{"formula": "ScSe2", "case": "(001)-oriented film, about 10 Å thick, with S for the outermost Se", "xc": "PBEsol", "electron affinity (EA) [eV]": 4.5}
{"formula": "monoclinic BiO4Y(010)", "sg": "C2/c, #15", "case": "5.5 Å film", "xc": "r2SCAN", "electron affinity (EA) [eV]": 5.5}
{"formula": "O5PV", "case": "2D form", "xc": "r2SCAN", "electron affinity (EA) [eV]": 6.1}
{"formula": "orthorhombic AgAlS2(010)", "sg": "Pna21, #33", "case": "15.7 Å film", "xc": "HISS", "electron affinity (EA) [eV]": 3.5}
{"formula": "orthorhombic Cd4HgSeTe4(010)", "sg": "Imm2, #44", "case": "11.4 Å film", "xc": "HSE12", "electron affinity (EA) [eV]": 4.1}
{"formula": "orthorhombic SiTe", "sg": "Cmc21, #36", "case": "2D form, 2 layers", "xc": "rVV10", "electron affinity (EA) [eV]": 4.3}
{"formula": "NaHgF3", "sg": "R3c", "case": "(11-20) surface, 8.8 Å film", "xc": "LDA", "electron affinity (EA) [eV]": 5.4}
{"formula": "tetragonal Ag2I4Te(101)", "sg": "I4/m, #87", "case": "11.0 Å film", "xc": "LDA", "electron affinity (EA) [eV]": 4.2}
{"formula": "tetragonal Mg2N2Zn(110)", "sg": "I4/mmm, #139", "case": "6.6 Å film", "xc": "r²SCAN+D3(BJ)-ATM", "electron affinity (EA) [eV]": 3.2}
{"formula": "monoclinic ordered Mg0.5Cd0.5Se(010)", "sg": "Cm, #8", "case": "8.5 Å film", "xc": "r2SCAN", "electron affinity (EA) [eV]": 3.8}
{"formula": "wolframite-type O4ScTa(110)", "sg": "P2/c, #13", "case": "11.0 Å film", "xc": "TASK", "electron affinity (EA) [eV]": 2.2}
{"formula": "orthorhombic BeGeN2(010)", "sg": "Pna21, #33", "case": "8.9 Å film", "xc": "vdW-DF2", "electron affinity (EA) [eV]": 3.9}
{"formula": "rhombohedral AlCdSbSe(11-20)", "sg": "R3m, #160", "case": "6.5 Å film", "xc": "r²SCAN+D4", "electron affinity (EA) [eV]": 4.2}
{"formula": "tetragonal S3Sr(100)", "sg": "P-421m, #113", "case": "16.6 Å film", "xc": "mBEEF", "electron affinity (EA) [eV]": 3.8}
{"formula": "monoclinic ordered HfS0.2Se1.8", "sg": "Cm, #8", "case": "2D form, 1 layer", "xc": "r²SCAN+D3(BJ)", "electron affinity (EA) [eV]": 4.9}
{"formula": "tetragonal ordered Sn0.8Ge0.2Te(100)", "sg": "I4, #79", "case": "4.9 Å film", "xc": "HSE06", "electron affinity (EA) [eV]": 3.7}